r²SCAN + T-matrix and Boltzmann transport gives P on the Mg site (P_Mg) in magnesium oxide (charge +1, no free-carrier scattering, 1e20 defects/cm³) (remark: this method missed its lab check on dopants that give free carriers; the defect's scattering is probably a little low) a reduction of the lattice thermal conductivity at 300 K of 26 % and an added thermal resistivity at 300 K of 6.6 m K/kW.
HSE06 (partly with r²SCAN force constants) + T-matrix and Boltzmann transport gives Si on Be's site in wurtzite BeO [P63mc] (neutral, 1e20 defects/cm³, averaged over directions) (remark: the same calculation in r2SCAN missed its lab check) a reduction of the lattice thermal conductivity at 300 K of 65 % and an added thermal resistivity at 300 K of 4.8 m K/kW.
r²SCAN + T-matrix and Boltzmann transport predicts that Cr at an interstitial site (Cr_i) in cubic boron arsenide [F-43m] (neutral, 1e20 defects/cm³) (remark: this method missed its lab check) has a reduction of the lattice thermal conductivity at 300 K of 92 % and an added thermal resistivity at 300 K of 7.9 m K/kW.
HSE06 (partly with r²SCAN force constants) + T-matrix and Boltzmann transport gives P on the In site (P_In) in bixbyite indium oxide [Ia-3] (C2-symmetric In site, charge +2, no free-carrier scattering, 1e20 defects/cm³) (remark: the same calculation in r2SCAN missed its lab check on dopants that give free carriers; the defect's scattering is probably a little low) a reduction of the lattice thermal conductivity at 300 K of 37 % and an added thermal resistivity at 300 K of 46 m K/kW.
PBEsol (partly with r²SCAN force constants) + T-matrix and Boltzmann transport predicts that Ge on Si's site in 4H-SiC [P63mc] (4H polytype, hexagonal (h) Si site, neutral, 1e20 defects/cm³, averaged over directions) (remark: the same calculation in r2SCAN missed its lab check) has a reduction of the lattice thermal conductivity at 300 K of 50 % and an added thermal resistivity at 300 K of 2.3 m K/kW.
r²SCAN + T-matrix and Boltzmann transport predicts that Gd at a substitutional site (Gd_Si) in silicon (charge +1, Gd relaxed off the site, no free-carrier scattering, 1e20 defects/cm³) (remark: this method missed its lab check on dopants that give free carriers) has a reduction of the lattice thermal conductivity at 300 K of 73 % and an added thermal resistivity at 300 K of 16 m K/kW.
HSE06 (partly with r²SCAN force constants) + T-matrix and Boltzmann transport gives B on the Ga site (B_Ga) in indium gallium zinc oxide [R3m] (ordered model, neutral, 1e20 defects/cm³, averaged over directions) (remark: the same calculation in r2SCAN missed its lab check; the real, disordered material conducts heat much less well; probably a little high, from the phonon mesh) a reduction of the lattice thermal conductivity at 300 K of 17 % and an added thermal resistivity at 300 K of 8.1 m K/kW.
HSE06 (partly with r²SCAN force constants) + T-matrix and Boltzmann transport predicts that As on the In site (As_In) in indium phosphide (charge +2, no free-carrier scattering, 1e20 defects/cm³) (remark: the same calculation in r2SCAN missed its lab check on dopants that give free carriers; the defect's scattering is probably a little low) has a reduction of the lattice thermal conductivity at 300 K of 50 % and an added thermal resistivity at 300 K of 14 m K/kW.
r²SCAN + T-matrix and Boltzmann transport predicts that Sc on the Ga site (Sc_Ga) in β-gallium oxide (octahedral Ga site, neutral, 1e20 defects/cm³, averaged over directions) (remark: this method missed its lab check; probably a little high, from the phonon mesh) has a reduction of the lattice thermal conductivity at 300 K of 3.0 % and an added thermal resistivity at 300 K of 1.7 m K/kW.
r²SCAN + T-matrix and Boltzmann transport gives H on N's site in wurtzite AlN [P63mc] (neutral, H relaxed off the site, like an interstitial beside a vacancy, 1e20 defects/cm³, averaged over directions) (remark: this method missed its lab check) a reduction of the lattice thermal conductivity at 300 K of 61 % and an added thermal resistivity at 300 K of 4.5 m K/kW.
PBEsol (partly with r²SCAN force constants) + T-matrix and Boltzmann transport predicts that Zr on the In site (Zr_In) in indium arsenide (charge +1, no free-carrier scattering, 1e20 defects/cm³) (remark: the same calculation in r2SCAN missed its lab check on dopants that give free carriers; the defect's scattering is probably a little low; the host's gap nearly or wholly closes in this functional) has a reduction of the lattice thermal conductivity at 300 K of 42 % and an added thermal resistivity at 300 K of 34 m K/kW.
PBEsol (partly with r²SCAN force constants) + T-matrix and Boltzmann transport gives Mo on the Ga site (Mo_Ga) in gallium nitride (charge +1, 2 unpaired electrons, no free-carrier scattering, 1e20 defects/cm³, averaged over directions) (remark: the same calculation in r2SCAN missed its lab check on dopants that give free carriers; the defect's scattering is probably a little low; leaves out scattering by the defect's spin or reorientation; from a small supercell, whose images affect the defect strongly) a reduction of the lattice thermal conductivity at 300 K of 42 % and an added thermal resistivity at 300 K of 3.2 m K/kW.
PBEsol (partly with r²SCAN force constants) + T-matrix and Boltzmann transport predicts that Cr at a substitutional site (Cr_Ge) in germanium (charge -1, 3 unpaired electrons, no free-carrier scattering, 1e20 defects/cm³) (remark: the same calculation in r2SCAN missed its lab check on dopants that give free carriers; leaves out scattering by the defect's spin or reorientation; from a small supercell, whose images affect the defect strongly; the host's gap nearly or wholly closes in this functional) has a reduction of the lattice thermal conductivity at 300 K of 61 % and an added thermal resistivity at 300 K of 31 m K/kW.
PBEsol (partly with r²SCAN force constants) + T-matrix and Boltzmann transport predicts that Hf at a substitutional site (Hf_C) in carbon [Fd-3m] (neutral, 1e20 defects/cm³) (remark: the same calculation in r2SCAN missed its lab check; from a small supercell, whose images affect the defect strongly) has a reduction of the lattice thermal conductivity at 300 K of 85 % and an added thermal resistivity at 300 K of 2.4 m K/kW.
HSE06 (partly with r²SCAN force constants) + T-matrix and Boltzmann transport gives In on the Sn site (In_Sn) in rutile tin dioxide [P42/mnm] (charge -1, no free-carrier scattering, 1e20 defects/cm³, averaged over directions) (remark: the same calculation in r2SCAN missed its lab check on dopants that give free carriers; the defect's scattering is probably a little low) a reduction of the lattice thermal conductivity at 300 K of 6.0 % and an added thermal resistivity at 300 K of 1.3 m K/kW.
r²SCAN + T-matrix and Boltzmann transport predicts that Co on the Al site (Co_Al) in zinc-blende aluminum phosphide (charge -1, 3 unpaired electrons, no free-carrier scattering, 1e20 defects/cm³) (remark: this method missed its lab check on dopants that give free carriers; the defect's scattering is probably a little low; leaves out scattering by the defect's spin or reorientation) has a reduction of the lattice thermal conductivity at 300 K of 37 % and an added thermal resistivity at 300 K of 5.6 m K/kW.